DFT results

With PBEsol on HSE06 geometries, we obtain for B on C's site next to vanadium (V, which isn't a vacancy) on Si's site in 4H-SiC [P63mc] (4H polytype, charge -1, spin 1/2, on the quasi-cubic site of C and the quasi-cubic site of Si, about Cs symmetry, nucleus: Si with 3 C at 1.90 to 1.92 Å and 1 B at 1.92 Å, 3.21 Å from the atom with the most spin, mean of 2 alike) (remark: a mean over unlike nuclei or directions; sensitive to the k-mesh; the isotropic part lacks core polarization) a ²⁹Si a_iso of -37.4 MHz and an anisotropic ²⁹Si hyperfine constant b (A∥ = a + 2b) of -1.34 MHz.
With ωB97M-V/SMD//B3LYP-D4, we obtain for the Ge wet-etch step modeled by Ge-Ge cleavage of the Ge(GeH3)(OH)F-GeH3 cluster with HF in water (3 further explicit waters, etchant at 1 mol/L, associative path) (remark: this method missed its lab check) a ΔEel(separated reactants → product complex) of -49.0 kJ mol⁻¹.
With B2GP-PLYP-D3(BJ)//ωB97X-D3(BJ), we obtain for the gas-phase dissociative electron attachment e⁻ + Mg(OH)(dmap) → Mg(dmap)⁻ + OH (dmap: 1-dimethylamino-2-propoxo) (remark: not checked against measurements) a thermochemical threshold Eth(0 K) of 4.34 eV.
With r2SCAN+rVV10 with HSE06 band edges, we obtain for interstitial W in MgZnSe2 [P-4m2] (an ordered alloy) (remark: a lower state may be missing) a zero-phonon energy for hole capture at a centre of charge +1 of 1.72 eV, a reorganization energy for hole capture by the q = +1 defect of 0.38 eV, a mean phonon energy ħω for hole capture at q = +1 of 23 meV, a lower bound on the Huang–Rhys factor S for hole capture in charge state +1 of 16.6, a classical hole capture barrier (q = +1) of 1.20 eV and a free-to-bound emission linewidth at 300 K (hole capture in charge state +1) of 0.34 eV.